Calculated properties

## α-cristobalite SiO2(101) with 4.9 Cl per nm², reaction RuO4 → RuO4 (which only trades O with the surface, and is left with no bond to it), 1.63 nm² cell
r2SCAN+rVV10 results
remark: a product has no bond to the surface, and might desorb; other bonds change too
newly formed Ru-O bond length in the product: 1.69 Å
newly formed O-Si bond length in the product: 1.61 Å